DFT results

crystal & symmetry & case & experimental value & theory & remark & result \\
\hline
MgPtSi & P-62m & - & - & DFT (r2SCAN) & - & shear modulus 51 GPa; Young's modulus (Y) 137 GPa \\
Mn11S11SeSr & Cm & - & - & hybrid DFT (HSE06) & - & D_calc 4.17 g/cc; energy above the convex hull of competing phases 79 meV/atom \\
BaCa4N6Si2 & C2/c & - & - & hybrid DFT (HSE06) & - & theoretical band gap 3.2 eV \\
LiAc2AgO4 & P21 & - & - & DFT (r2SCAN) & - & formation enthalpy -2.6 eV/atom \\
HfTaC2 & P4/mmm & - & Ta0.5Hf0.5C (alloy, rock salt, Fm-3m): density = 13.6 g/cm³ (X-ray diffraction) & DFT (r2SCAN) & - & D_calc 13.58 g/cc; energy above the convex hull of competing phases 28 meV/atom; cohesive energy (E_coh) 8.30 eV/atom; total density of states (TDOS) at E_F 0.26 per eV per atom \\
La3NTe & Pnma & - & - & r2SCAN+rVV10 & the magnetic order is undecided & net magnetization 0.1 μB/atom \\
Bi3O6Y & I-42m & - & - & hybrid DFT (HSE06) & - & theoretical band gap 3.4 eV \\
As2Mg4O & Pnma & - & - & r2SCAN+rVV10 & - & D_calc 3.09 g/cc; energy above the convex hull of competing phases 111 meV/atom; cohesive energy (E_coh) 3.63 eV/atom \\
N8Sc5Zr3 & R-3m & - & - & r2SCAN+rVV10 & - & shear modulus 179 GPa; Young's modulus (Y) 428 GPa \\
CsGaS2-mC16 & - & - & - & r2SCAN+rVV10 & - & shear modulus 9 GPa; Young's modulus (Y) 24 GPa \\
KPtS4V & P4_2/mnm & - & - & r2SCAN+rVV10 & - & atomic volume 25 Å³ per atom \\
O6SrTeTi & P312 & - & - & DFT (r2SCAN) & - & formation enthalpy -2.5 eV/atom \\
Y4Ta11ReO36 & P1 & - & - & r2SCANh & - & formation enthalpy -3.2 eV/atom \\
Al3Co4Zn (321) & Im-3m & non-spin-polarized & - & DFT (r2SCAN) & - & surface formation energy 2.8 J m⁻² \\
F36KNa11Rh6 & P321 & - & - & hybrid DFT (HSE06) & - & theoretical band gap 2.2 eV \\
Ga5O15Sc3TiZn & C2/m & - & - & DFT (r2SCAN) & - & high-frequency dielectric constant ε_∞ (r2SCAN) 4.04 \\
Mg3O8V2 & Cmce & - & - & r2SCAN+rVV10 & - & incompressibility 123 GPa \\
MgN2Zr & I4_1/amd & - & - & DFT (r2SCAN) & - & atomic volume 11 Å³ per atom \\
Ba6Mg2MnMo2O18Zr & I4/mmm & - & - & r2SCAN+U & - & net magnetization 0.0 μB/atom \\
N2O4Sc5 & P-3m1 & - & - & DFT (r2SCAN) & - & atomic volume 11 Å³ per atom \\
BaF6Si (10-10) & R-3m & - & - & r2SCAN+rVV10 & - & surface formation energy 0.5 J m⁻² \\
N2YZr & R-3m & - & - & DFT-PBEsol & - & incompressibility 218 GPa \\
Bi4Mo2O11(O2) & P1 & - & - & r2SCAN+rVV10 & - & energy cost of exfoliation per unit area (ΔE_exf) 33.2 meV/Å^2; exfoliation energy without dispersion correction 15.4 meV/Å^2 \\
KNbSe2 & Cm & - & - & hybrid DFT (HSE06) & - & theoretical direct gap E_g^dir 1.45 eV; theoretical SOC-corrected band gap 1.33 eV \\